Simulation summary

Q: What does r2SCAN-D4//ωB97X-D3(BJ) give for the gas-phase ion-pair formation e⁻ + GeHMeCl → GeMeCl⁺ + H⁻ + e⁻ (remark: not checked against measurements)?
A: The 0 K thermochemical threshold energy is 9.92 eV.

Q: What does B2GP-PLYP-D3(BJ)//ωB97X-D3(BJ) give for the gas-phase dissociative electron attachment e⁻ + IrBr → Ir + Br⁻ (remark: not checked against measurements)?
A: The 0 K thermochemical threshold energy is -0.21 eV.

Task: estimate the PBE0-D3(BJ)//ωB97X-D3(BJ) result for dissociative electron attachment to gas-phase CHBr3 yielding CBr3⁻ + H (remark: not checked against measurements).
Answer: 0 K thermochemical threshold energy 1.62 eV

Task: estimate the ωB97M-V//ωB97X-D3(BJ) result for the gas-phase dissociative electron attachment e⁻ + SiPh(OMe)2 → SiPh(OMe) + OCH3⁻ (remark: not checked against measurements).
Answer: 0 K thermochemical threshold energy 1.58 eV

Task: estimate the PBE0-D3(BJ)//ωB97X-D3(BJ) result for the gas-phase dissociative ionization e⁻ + SbCl2(SMe) → SbCl2 + SMe⁺ + 2 e⁻ (remark: not checked against measurements).
Answer: 0 K thermochemical threshold energy 11.63 eV

Task: estimate the B2GP-PLYP-D3(BJ)//ωB97X-D3(BJ) result for the gas-phase dissociative ionization e⁻ + RhCp(C2Me2) → Rh(C2Me2)⁺ + Cp + 2 e⁻ (C2Me2: 2-butyne) (remark: not checked against measurements; a ground state's spin is unsure).
Answer: 0 K thermochemical threshold energy 11.29 eV

Task: estimate the CCSD(T)//ωB97X-D3(BJ) result for the gas-phase ion-pair dissociation e⁻ + YCl2 → YCl⁺ + Cl⁻ + e⁻ (remark: not checked against measurements).
Answer: 0 K thermochemical threshold energy 7.93 eV

Task: estimate the ωB97M-V//ωB97X-D3(BJ) result for the gas-phase dissociative electron attachment e⁻ + AsH2(NEt2) → AsH(NEt2) + H⁻ (remark: not checked against measurements).
Answer: 0 K thermochemical threshold energy 2.03 eV

Task: estimate the ωB97M-V//ωB97X-D3(BJ) result for the gas-phase dissociative electron attachment e⁻ + Rh(C5Me5)(CO)2 → Rh(CO)2 + C5Me5⁻ (remark: not checked against measurements).
Answer: 0 K thermochemical threshold energy 2.40 eV

Task: estimate the r2SCAN-D4//ωB97X-D3(BJ) result for the gas-phase ion-pair formation e⁻ + PhCF3 → C7H5F2⁺ (SMILES F[C](F)c1ccccc1) + F⁻ + e⁻ (parent molecule: trifluoromethylbenzene) (remark: not checked against measurements).
Answer: 0 K thermochemical threshold energy 8.53 eV

Q: What does PBE0-D3(BJ)//ωB97X-D3(BJ) give for the gas-phase DEA pathway of HfCl(NH2)2 with HfCl(NH2)⁻ as the ionic fragment and NH2 as the neutral fragment (remark: not checked against measurements)?
A: The 0 K thermochemical threshold energy is 3.78 eV.

Task: estimate the r2SCAN-D4//ωB97X-D3(BJ) result for the gas-phase dissociative electron attachment e⁻ + Pd(allyl)(NH2) → Pd(allyl)⁻ (rearranged) + NH2 (remark: not checked against measurements).
Answer: 0 K thermochemical threshold energy 2.06 eV